First-principles data

| Formula | Space group | Case | Functional | Remark | Result |
|---|---|---|---|---|---|
| C4HfMoNb2 | C2/m | - | r2SCAN-L | doubtful: it includes the strain energy of another functional's geometry | formation energy from the elements -0.60 eV atom⁻¹ |
| F6GaNi | R-3 | Ge_Ga center, 1 in 4 | r2SCAN | doubtful | energy of substitution -1.21 eV |
| ordered Cd0.5Hg0.5S0.625Te0.375 | Pm | neutral Va_S center (site 4 of 5), 32-atom cell | HISS+SOC | - | calculated largest Eg near the Fermi energy 0.641 eV; calculated gap between the highest occupied and lowest unoccupied levels 0.641 eV |
| Zr5Pb3Sn | P63/mcm | In substituting for Sn, 1 in 4 | LDA | - | D(E) averaged from about 0.4 eV below to about 0.4 eV above EF 0.651 states/eV per atom |